{"compound": "an extra Mo atom in amorphous SiOₓ with x = 1.75", "system": "charge +3, Fermi level at mid-gap, mean over cells' lowest sites", "method": "DD-PBE0 on r²SCAN geometries", "remark": "not checked against measurements; the glass is a bond-switching model", "dissolution energy with respect to a free Mo atom [eV]": 4.37}
{"compound": "WC", "space_group": "No. 187", "system": "Pt_W defect", "method": "PBEsol on r²SCAN geometries", "remark": "not checked against measurements", "Pt impurity formation energy, referenced to bulk Pt and bulk W [eV]": 3.26}
{"compound": "TaN", "space_group": "P-62m", "system": "Ir on Ta's site, the lowest of the inequivalent sites", "method": "r2SCAN", "remark": "not checked against measurements; may not be converged with the cell's size", "Ir impurity formation energy, referenced to bulk Ir and bulk Ta [eV]": 3.95}
{"compound": "TaSi2", "space_group": "No. 180", "system": "V_Ta–B complex, 4-fold Si-coordinated B, relative to the defect-free host, chemical potentials of α-rhombohedral B and pure Ta", "method": "PBEsol on rescaled r²SCAN geometries", "remark": "not checked against measurements", "solution energy without ZPE correction [eV]": 4.32}
{"compound": "amorphous Al2SiO5", "system": "one Kr atom, at one cell's lowest site, centred 2.55 Å from the nearest atom of the undisturbed glass, closest contact Kr to O 2.76 Å", "method": "PBE0-D3(BJ) on r²SCAN+rVV10 geometries", "remark": "not checked against measurements; a learned potential made the glass; bonds of the glass change; counted from a lower form of the glass", "energy of solution from the gas phase (negative if energetically favourable) [eV]": 1.20}
{"compound": "GeSe (amorphous)", "system": "one Ar atom, min.-energy site, 1 cell, d(center–nearest atom) = 3.42 Å in pristine glass, min. contact d(Ar···Se) = 3.55 Å", "method": "rev-vdW-DF2 on r²SCAN+rVV10 geometries", "remark": "not checked against measurements; a learned potential made the glass", "energy of solution from the gas phase (negative if energetically favourable) [eV]": -0.21}
{"compound": "an extra Mn atom in amorphous InGaZnO4", "system": "charge +3, Fermi level at mid-gap, mean over cells' lowest sites", "method": "r²SCAN+rVV10 on r²SCAN geometries", "remark": "not checked against measurements; a learned potential made the glass", "solution energy with respect to elemental bulk Mn [eV]": -4.16, "dissolution energy with respect to a free Mn atom [eV]": -7.62}
{"compound": "single interstitial Hf atom in a-Ta40W35Si25", "system": "relaxed from the largest voids, site-averaged", "method": "PBEsol on r²SCAN geometries", "remark": "not checked against measurements; a learned potential made the glass", "solution energy with respect to elemental bulk Hf [eV]": 1.54}
{"compound": "Al3Sc", "space_group": "Pm-3m", "system": "Y on Al's site", "method": "r2SCAN", "remark": "not checked against measurements", "Y impurity formation energy, referenced to bulk Y and bulk Al [eV]": 1.89}
{"compound": "ZrSi2", "space_group": "Cmcm", "system": "Re on Zr's site", "method": "optB86b-vdW on r²SCAN geometries", "remark": "not checked against measurements", "Re impurity formation energy, referenced to bulk Re and bulk Zr [eV]": 3.35}
{"compound": "IrSi", "space_group": "Pnma", "system": "interstitial Br, most stable site, Br takes a site of Si and pushes that atom out, Br next to 6 Ir and 3 Si, host Si displaced off the lattice sites, Br taken from HBr with release of H2", "method": "r2SCAN", "remark": "not checked against measurements; the lowest interstitial has a host atom off its site, which may take a high barrier to reach; the small cell strains the interstitial, raising its energy", "solution energy without ZPE correction [eV]": 6.36, "ZPE-corrected solution energy [eV]": 6.36}
{"compound": "NbSi2", "space_group": "No. 180", "system": "vanadium substituting for Nb", "method": "RPBE on r²SCAN geometries", "remark": "not checked against measurements", "V impurity formation energy, referenced to bulk V and bulk Nb [eV]": 0.46}
{"compound": "VN", "space_group": "No. 187", "system": "Ni_N defect", "method": "optB86b-vdW on r²SCAN geometries", "remark": "not checked against measurements", "Ni impurity formation energy, referenced to bulk Ni and N2 [eV]": 7.58}
{"compound": "Al2Au", "space_group": "No. 225", "system": "Cd_Al defect, chemical potentials bounded by the elemental phases or spontaneous vacancy formation, competing compounds not considered", "method": "r2SCAN", "remark": "not checked against measurements", "Cd impurity formation energy in the Au-rich limit, referenced to bulk Cd [eV]": 0.12, "Cd impurity formation energy in the Al-rich limit, referenced to bulk Cd [eV]": 0.85}
{"compound": "single interstitial Li atom in a-Ru50Ti50", "system": "relaxed from the largest voids, site-averaged", "method": "PBEsol on r²SCAN geometries", "remark": "not checked against measurements; a learned potential made the glass", "solution energy with respect to elemental bulk Li [eV]": 0.58}
{"compound": "Ta2C", "space_group": "No. 164", "system": "vanadium in an interstitial position", "method": "r2SCAN", "remark": "not checked against measurements", "V defect formation energy (reference: elemental bulk V) [eV]": 5.69}